Computed values

| formula | case | method | remark | log_10 of the elementary rate constant k in s⁻¹ for passage over the barrier at T = 100 °C | log_10 of the elementary rate constant k in s⁻¹ for passage over the barrier at T = 200 °C | log_10 of the elementary rate constant k in s⁻¹ for passage over the barrier at T = 300 °C | log_10 of the elementary rate constant k in s⁻¹ for passage over the barrier at T = 400 °C |
|---|---|---|---|---|---|---|---|
| a-SiO2 slab with a surface OH concentration of 4.1 per nm² | reaction O-H* + O-Ti(C5H5)(NMe2)2* → (O)2Ti(C5H5)(NMe2)* + HNMe2 (later ligand exchange; following O-H* + TiCp(NMe2)3 → O-Ti(C5H5)(NMe2)2* + HNMe2; the grafted Ti is bonded to one O of the surface), in-plane supercell area of 1.45 nm² | transition-state theory on r2SCAN+rVV10 | this method missed its lab check on barriers; one patch of a glass that a learned potential made | 9.4 | 10.1 | 10.5 | 10.9 |